Calculated properties

Calculations on Ag2 Cd1 S1 Se1 Sn1 Te2 [No. 1] with DFT (PBEsol) yield a ΔH_mix relative to Ag2CdSnS3Se (Cm) and Ag2CdSnTe3Se (Cm) of 5.757 meV/atom.